DFT results

Ba2CoIr3Cu2 (Pm) was studied in r2SCAN+rVV10 (remark: doubtful: it includes the strain energy of another functional's geometry), where its energy relative to the composition-weighted average of BaIr2Cu and BaCo2Cu in their R3m forms equals -59.13 meV per atom.